Ti₂SiGe₃ (#13) by DFT-PBEsol → minimum interatomic distance 2.576 Å
GeSiO₄ (#14) by DFT-PBEsol → minimum interatomic distance 1.761 Å
CuAg₂Co (#12) by DFT-PBEsol → minimum interatomic distance 2.675 Å
Li3Zn2SbO6 (C2/m) by DFT (LDA) → minimum interatomic distance 1.990 Å
PdPtSe₄ (#14) by DFT-PBEsol → minimum interatomic distance 2.400 Å
theta-Al2O3 (C2/m) by DFT (r2SCAN) → minimum interatomic distance 1.754 Å
Al₃Rh₂Ir (#12) by DFT-PBEsol → minimum interatomic distance 2.565 Å
Al₂GeSiO₇ (#8) by DFT-PBEsol → minimum interatomic distance 1.593 Å
AlGaIn₂As₃P (#8) by DFT-PBEsol → minimum interatomic distance 2.363 Å
Ru₂GeSi (#4) by DFT-PBEsol → minimum interatomic distance 2.394 Å
CuCo (#10) by DFT-PBEsol → minimum interatomic distance 2.422 Å
ZnCd₂S₂Se (#8) by DFT (LDA) → minimum interatomic distance 2.284 Å